{"formula": "monoclinic HfO2", "case": "complex of N substituting for O and Cu in an interstitial position, q = +1, S = 1/2, 3-fold coordinated O site with a mean Hf–O distance of 2.08 Å, approximate C1 symmetry", "xc": "PBEsol on HSE06 geometries", "net spin on all the Cu atoms [electrons]": 0.46, "net spin on all the Hf atoms [electrons]": 0.02, "net spin on all the N atoms [electrons]": 0.17, "net spin on all the O atoms [electrons]": 0.36}
{"formula": "alpha-quartz SiO2", "case": "complex of Ge substituting for Si and Cu in an interstitial position, q = +2, S = 1/2, approximately C1 symmetry", "xc": "HSE06 hybrid DFT", "net spin on all the Cu atoms [electrons]": 0.78, "net spin on all the Ge atoms [electrons]": 0.00, "net spin on all the O atoms [electrons]": 0.22, "net spin on all the Si atoms [electrons]": 0.00}
{"formula": "wurtzite ZnO", "sg": "P63mc", "case": "Cu on Zn's site next to Ga on Zn's site, charge +1, spin 1/2, about C1 symmetry", "xc": "PBEsol on HSE06 geometries", "net spin on all the Cu atoms [electrons]": 0.58, "net spin on all the Ga atoms [electrons]": 0.00, "net spin on all the O atoms [electrons]": 0.37, "net spin on all the Zn atoms [electrons]": 0.05}
{"formula": "rutile SnO2", "sg": "P42/mnm", "case": "Cu on Sn's site, charge 0, spin 3/2, about C2v symmetry", "xc": "HSE06 hybrid DFT", "remark": "the ground state is unsure", "net spin on all the Cu atoms [electrons]": 1.09, "net spin on all the O atoms [electrons]": 1.92, "net spin on all the Sn atoms [electrons]": -0.01}